Computed values

Within DFT-LDA, a freestanding sheet of Ge₂SeTe is found to have an electron band mass of 0.10 m_0.
Within HSE, cubic Ba₂BiPO₆ (space group Fm3̄m) is found to have an electron band mass of 0.43 m_0.
Within r²SCAN, Hf3ZrO8 (space group P-1) is found to have an electron band mass of 0.98 m_0.
Within MGGAC, monoclinic Sr₂GeO₂Te₂ (space group C2/m) (at 6 GPa) is found to have an electron band mass of 1.59 m_0.
Within GGA-PBEsol, Sn2Pb2SSe3 (space group P3m1) is found to have an electron band mass of 0.19 m_0.
A freestanding sheet of NpI₃ was studied in r²SCAN, where its electron band mass equals 1.14 m_0.
Within r²SCAN, monoclinic C₂H₄N₂S₂ (space group P2₁/c) is found to have an electron band mass of 1.20 m_0.
Within r²SCAN+D3(BJ), triclinic C₂₂H₃₂Se₄ (space group P1̄) (remark: doubtful) is found to have an electron band mass of 5.81 m_0.
Within r²SCAN, monoclinic Cs₂RbKCd₄P₄ (space group C2/m) (under biaxial strain of -1% in the (010) plane) is found to have an electron band mass of 0.08 m_0.
Within r²SCAN, KRuF6 (space group R-3) (remark: doubtful) is found to have an electron band mass of 5.84 m_0.
rhombohedral MgAlInSnO₆ (space group R3) was studied in r²SCAN, where its electron band mass equals 0.29 m_0.
Within DFT-LDA, triclinic Ag₂ZnBr₂I₂ (space group P1) is found to have an electron band mass of 0.20 m_0.
Within r²SCAN+SOC, orthorhombic ScCN₂F (space group Cmcm) is found to have an electron band mass of 0.56 m_0.
Within r²SCAN+rVV10, trigonal KMgBiI₆ (space group P312) (under biaxial strain of +1.5% in the (0001) plane) is found to have an electron band mass of 0.93 m_0.
trigonal CdSnBr₆ (space group P3) was studied in r²SCAN, where its electron band mass equals 0.51 m_0.
hexagonal YBr₃ (space group P6₃/m) (fixed CeBr₃ cell) was studied in r²SCAN, where its electron band mass equals 1.50 m_0.
B5P2AsSb2 (space group Imm2) was studied in HLE17, where its electron band mass equals 0.40 m_0.
orthorhombic Ag₃AsS₄ (space group Pmn2₁) was studied in r²SCAN, where its electron band mass equals 0.17 m_0.
Rb2TiWN4 (space group I-4) was studied in MS-PBEl, where its electron band mass equals 0.53 m_0.
monoclinic Si (space group C2/m) (under biaxial strain of +3.6% in the (010) plane) was studied in WC (remark: doubtful), where its electron band mass equals 0.26 m_0. Experiment gives unstrained Si (phase not stated) an electron mass of 0.19 m_e (lowest value of the anisotropic mass).
tetragonal Sr₄MgTe₅ (space group I4/mmm) was studied in OFR2, where its electron band mass equals 0.39 m_0.
Within MS2, Ba2TlPCl2 (space group P-6m2) (+3% biaxial strain in the (0001) plane) is found to have an electron band mass of 0.42 m_0.
Within r²SCAN+rVV10, rhombohedral BiGa₂FeO₆ (space group R3) (remark: not the ground state) is found to have an electron band mass of 3.76 m_0.
triclinic Cu₂ZnCdGa₂S₆ (space group P1) (under biaxial strain of -2.4% in the (001) plane) was studied in GGA-PBEsol, where its electron band mass equals 0.12 m_0.
Within r²SCAN+D3(BJ)+SOC, monoclinic Rb₂LaSbTe₃S (space group Pm) (remark: doubtful) is found to have an electron band mass of 0.33 m_0.
Within GGA-PBEsol, orthorhombic Cs₄AuH₃ (space group Fmmm) (atomic ordering with Fmm2 symmetry) is found to have an electron band mass of 0.35 m_0.
Within TM, rhombohedral Mg₆SnSSe₆ (space group R3m) is found to have an electron band mass of 0.30 m_0.
monoclinic C₃H₃BrN₂O₃ (space group P2₁/m) was studied in r²SCAN+D4, where its electron band mass equals 4.57 m_0.
Within GGA-PBEsol, tetragonal InAl₄Sb₂As₃ (space group I4̄m2) is found to have an electron band mass of 0.10 m_0.
Within MS-B86bl, rhombohedral SrSnZr₂O₆ (space group R3) is found to have an electron band mass of 2.21 m_0.
Within r²SCAN-L, CaGeCl4 (space group C2/m) is found to have an electron band mass of 0.72 m_0.
rhombohedral CaS₂C₂O₆F₆ (space group R3̄) (under biaxial strain of -2.4% in the (0001) plane) was studied in rev-vdW-DF2, where its electron band mass equals 0.97 m_0.